Calculated properties

Compound	Space group	System	Method	Specific surface energy [J m⁻²]
(1 1 0) Rh3Cu4 surface	I4/mmm	7.5 Å slab	r²SCAN	2.2